Q: What does harmonic transition-state theory on r2SCAN+rVV10//rev-vdW-DF2 give for AlH₃(N(CH₃)₃)(a) → AlH₃(a) + N(CH₃)₃(a) over Ru (0001) at an O precoverage of 9.8 per nm² (supercell area of 1.02 nm²) (remark: the same calculation in rev-vdW-DF2 missed its lab check on clean surfaces' barriers; the barrier may be too high, as the path starts above the reactants' lowest state; any barrier to entering the layer is left out; may be too fast, as any rise to the separated fragments isn't counted)?
A: The common logarithm of the reaction probability per surface collision from the gas phase at 300 °C, layer blocking not included is 0.0.